DFT results

Task: estimate the r2SCAN+rVV10//rev-vdW-DF2 result for the elementary step CH2C(C)C(CH)CH2* + * → CH2C(C)C(C)CH2* + H* on Ru(10-15) (remark: not checked against measurements).
Answer: reaction energy (each species adsorbed separately) -0.49 eV

Task: estimate the RPBE//rev-vdW-DF2 result for Si2H6* → 2 SiH3* on O-precovered Mo(110) (10.7 O/nm²) (1.12 nm² surface supercell) (remark: not checked against measurements; the layer rearranges into a higher form than its reference, and a lower one may exist; an adsorbate has partly split; an adsorbed state may be short-lived; it may split as it lands; the layer has a lower arrangement that the search missed).
Answer: reaction energy (each species adsorbed separately) -1.55 eV